DFT results

PET-OMAD-S (machine-learned potential) run on Ti5Ir (P4/mmm) finished: elastic constant C44 = 68.62 GPa, Poisson's ratio from the Hill-averaged bulk and shear moduli = 0.339, longitudinal sound speed in the polycrystalline material = 4.906 km/s, S-wave velocity of the polycrystalline material = 2.424 km/s, Debye temperature from elastic constants = 322.6 K
rVV10 run on HfSSe (P21/m, monoclinic) finished: E_f = -1.49 eV/atom
PET-MAD-S 1.6 (machine-learned potential) run on MgZnSeS (P1) finished: lowest q = 0 optical phonon frequency ν_opt (minus sign if imaginary) = 61.17 cm^-1
MACE-MPA-0 (machine-learned potential) run on Y2AgGe (Amm2) finished: atomic volume = 24.4 Å3/atom
PBEsol run on Zn2HgSe3 (C2, monoclinic) (remark: doubtful) finished: static εr = 19.8
PBEsol run on MoTaV6 (P4/mmm, tetragonal) finished: density of electronic states g(E) within roughly 0.2 eV on either side of the Fermi level = 1.587 states/eV per atom
r2SCAN run on normal spinel Mg2SnO4 (Fd-3m) finished: calculated density = 4.888 g cm⁻³, mean nearest-neighbour (NN) spacing = 2.002 angstrom, lattice parameter along the a axis = 8.567 angstrom, average distance from Sn to its 4 nearest neighbors = 1.972 angstrom; vs observed: density 4.864 g/cm³ (spinel, X-ray density), a = 8.6 Å (H1_1 (spinel type), diffraction)
BEEF-vdW run on Ti4AuAg (P4/mmm) finished: E_f = -0.16 eV/atom
optB88-vdW run on H6O2ICl (R3m, rhombohedral), (0001) in-plane biaxial strain of -2% (remark: doubtful: it relaxed to a cell whose proportions differ from the given one's by over 8%) finished: lowest q = 0 optical phonon frequency ν_opt (minus sign if imaginary) = 86.14 cm^-1
MACE-MPA-0 (machine-learned potential) run on SnPd5 (R32, rhombohedral) finished: modulus of rigidity (Hill average) = 36.96 GPa, Hill-averaged Young's modulus = 102.3 GPa, elastic constant C11 = 204.4 GPa, elastic constant C12 = 139.0 GPa, elastic constant C13 = 101.4 GPa, elastic constant C33 = 237.4 GPa
LDA run on D022 Ni3Ta (I4/mmm, tetragonal) (remark: without LO-TO splitting) finished: top zone-centre optical mode = 269 cm^-1
r2SCAN run on Ga (Cmcm, orthorhombic), at a pressure of 6 GPa finished: density of electronic states g(E) within roughly 0.2 eV on either side of the Fermi level = 0.293 states/eV per atom, average Fermi velocity = 15.27 10⁵ m/s